Computed values

* a-InGaZnO$_{4}$ (cooling rate 3 K/ps), In atom (bonded to 5 O; 2.18 Å from the defect) at an O vacancy holding one H (charge +1; as H on metal; the missing O was bonded to 2 In, 1 Ga and 1 Zn; nearest metals Ga at 1.6 Å, Zn at 2.0 Å, In at 2.2 Å, In at 2.6 Å and Zn at 3.3 Å): LAK on r2SCAN geometries (remark: such values missed their lab check, which had only other elements; a learned potential made the glass) quadrupole coupling C_Q of ¹¹⁵In 211 MHz